Al$_2$Ga$_3$Y(11$\bar{2}$0) surface (space group P$\bar{3}$m1, #164), 6.8-Å-thick slab by DFT-r2SCAN (remark: doubtful) -> near-Fermi-level density of states (DOS, window half-width ≈ 0.2 eV) 0.409 states/eV per atom